Computed values

Calculations on PdFe [#221] (in the unit cell of CoFe) with DFT (PBEsol) yield an average nearest-neighbor distance ⟨dNN⟩ of 2.422 Å and a mean distance between the palladium site and the 8 closest atoms of 2.422 Å.
Calculations on a sheet of Hf2V2S3Se5 with DFT (PBEsol) yield an average nearest-neighbor distance ⟨dNN⟩ of 2.470 Å, an out-of-plane distance between the outermost atoms of 3.310 Å, a unit-cell edge length a of 3.448 Å, a lattice parameter b of 11.94 Å and a mean distance between the vanadium site and the 6 closest atoms of 2.482 Å.